First-principles data

β-Si3N4(0001) with 6.0 OH and 6.0 NH per nm², F atom (bonded to W; one of 5 alike) of intact adsorbed WF6, coverage 0.67 per nm² / r²SCAN on r²SCAN+rVV10 geometries (remark: the surface is metastable, as it has a lower form; a bond of the surface opens) / ground-state partial charge on F from Bader analysis: -0.62 e / peak-to-peak variation of the initial-state fluorine 1s shift among like atoms: 0.38 eV
triply charged cation [Cr(NH2OH)2(H2O)4]³⁺ in water, octahedral, quartet, ligand bound by 2 O on N, protonated at amine N ×2; ligand, in any protonation state: hydroxylamine / B3LYP-D4/C-PCM with no outer waters / highest normal-mode frequency (harmonic): 3795 1/cm
interstitial nitrogen near the interface of SiO2 on Si3N4, 1.2 Å from interface 1 in a-SiO2, bonded to 1 N for q = +3 and to 3 Si for q = -3 / HSE (remark: one site in one model; its rebonding leaves an atom further out short of a bond) / net spin magnetic moment in charge state +2: 1 μ_B / nearest-neighbour distance of the N atom (N–N), q = +2: 1.177 Å / IAO charge of the N atom, charge state +2: 0.07 e / maximum on-site spin moment from Hirshfeld partitioning, on N, charge state +2: 0.67 μ_B
reaction NiCp(NO)* → Ni(cyclo[CCHCHCHCH])(NO)* + H* on Al/Ni-terminated NiAl(110) precovered with 22.4 Ni per nm², cell cross-section 0.94 nm^2 / harmonic transition-state theory on RPBE//rev-vdW-DF2 (remark: the surface itself rearranges; the layer rearranges into a higher form than its reference, and a lower one may exist; may be too fast, as any rise to the separated fragments isn't counted) / log₁₀ of the surface reaction probability per collision from the gas phase at 300 °C: 0.0